Calculated properties

Calculations on gaseous Ru(NH2)(hfac)(CO)2 (name: amidodicarbonyl(hexafluoroacetylacetonato)ruthenium) with ωB97X-D3(BJ) yield an O–Ru–O angle of 88 deg.